With DFT (PBEsol), we obtain for TaNbC2 (I41/amd) a formation energy of -0.66 eV atom⁻¹.
Calculations on intermetallic SrPtAuIn (R3m) with HSE06 hybrid DFT (remark: doubtful: it includes the strain energy of another functional's geometry) yield a formation energy of -0.70 eV atom⁻¹.
With DFT (PBEsol), we obtain for MoIrGe (molybdenum iridium germanide) (Imma) a formation energy of -0.11 eV atom⁻¹.
With r2SCAN+SOC, we obtain for intermetallic AgPdIn2Bi2 (F222) a formation energy of -0.06 eV atom⁻¹.
With HSE06 hybrid DFT, we obtain for Ca2Ir2AlSi (calcium iridium aluminum silicide) (P4mm) (remark: doubtful: it includes the strain energy of another functional's geometry) a formation energy of -0.83 eV atom⁻¹.
Calculations on Pd5SnP (palladium tin phosphide) (P4/mmm) with DFT (PBEsol) yield a formation energy of -0.59 eV atom⁻¹.
With HSE06 hybrid DFT, we obtain for PtMoTe4 (platinum molybdenum telluride) (P-6m2) (remark: doubtful: it includes the strain energy of another functional's geometry) a formation energy of -0.20 eV atom⁻¹.
Calculations on ZrPtCuSn (F-43m) with HSE06 hybrid DFT yield a formation energy of -0.68 eV atom⁻¹.
With r2SCAN meta-GGA, we obtain for SrVNO2 (Ima2) a formation energy of -2.31 eV atom⁻¹.
With PET-MAD-S 1.6 (machine-learned potential), we obtain for NbZrSnSe6 (niobium zirconium tin selenide) (R3) (remark: doubtful: it includes the strain energy of another functional's geometry) a formation energy of -0.94 eV atom⁻¹.
With r2SCAN meta-GGA, we obtain for KLiCdS2 (potassium lithium cadmium sulfide) (I-4m2) a formation energy of -1.22 eV atom⁻¹.
With DFT (PBEsol), we obtain for SbSO3F (P2_1/m) a formation energy of -1.46 eV atom⁻¹.
With HSE06 hybrid DFT, we obtain for ordered Ba0.75Ca0.25Te (Cmmm) a formation energy of -1.97 eV atom⁻¹.
With r2SCAN meta-GGA, we obtain for stannite-type Cu2CdSnS4 a formation energy of -0.55 eV atom⁻¹.
Calculations on intermetallic Ni2CuAg5 (P2/m) with DFT (PBEsol) yield a formation energy of 0.18 eV atom⁻¹.
With PET-OMat-S (machine-learned potential), we obtain for Ba2InSn3 (Cm) a formation energy of -0.55 eV atom⁻¹.